Crystal	System	Functional	Remark	Transition level above valence band of GaAs (+2/+1) [eV]
As monovacancy near the interface of Al2O3-capped, Ga-terminated GaAs(001)	depth 4.7 Å into GaAs from interface 1 (top cation-terminated GaAs(001)/Al2O3 interface), bonded to 4 Ga	DFT-r2SCAN	one site in one model; one charge is only metastable; the same calculation in HSE06 missed its lab check	-0.46